Calculated properties

At the r2SCAN level, a (101)-oriented orthorhombic AlPtLa surface (No. 62) (La termination above Pt) shows a Δz of surface La (positive away from the slab center) of -0.09 angstrom.